Task: estimate the PBE result for LuBa2Cu3O6 in P4/mmm (+2.4% uniaxial strain along [001], other dimensions held).
Answer: energy relative to the unstrained cell 2.399 meV/atom and uniaxial stress, positive in tension 2.327 GPa

Task: estimate the GFN1-xTB (tight binding) result for trigonal ordered WS0.75Se1.25 in No. 156 (uniaxially strained by +1.5% along [0001]).
Answer: energy relative to the unstrained cell 0.929 meV/atom and uniaxial stress, positive in tension 1.024 GPa

Q: What does SevenNet-l3i5 (machine-learned potential) give for Co3Pd5Ni2 in P3m1 (+3% uniaxial strain along [11-20])?
A: The energy relative to the unstrained cell is 5.002 meV/atom and the uniaxial stress, positive in tension is 3.608 GPa.

Q: What does PET-OMat-S (machine-learned potential) give for a sheet of TaSnSe4 (+4.8% biaxial strain in its plane)?
A: The energy relative to the unstrained cell is 28.90 meV/atom and the mean in-plane stress, positive in tension is 1.937 N/m.